DFT results

Task: estimate the HISS result for BaMg [No. 123].
Answer: DOS within ~0.2 eV of E$_{F}$ 0.767 states/eV per atom and average band velocity magnitude at E$_{F}$ 5.316 10⁵ m/s